HfO$_2$($\bar{1}$11) (monoclinic, clean surface), C atom (in C9H17HfN2; bonded to H, 2 C and Hf; one of 5 alike) of the adsorbed product of the step HfCp(NMe2)3 → Hf(C5H5)(NMe2)2* + NMe2*, coverage 0.76 per nm² | r2SCAN+rVV10 (remark: the product may have lower forms) | bond length C-H: 1.08 Å | shortest bond length C-C: 1.41 Å | longest bond length C-C: 1.42 Å | bond length C-Hf: 2.53 Å | height above the adsorbate-free surface's top heavy atom: 2.8 Å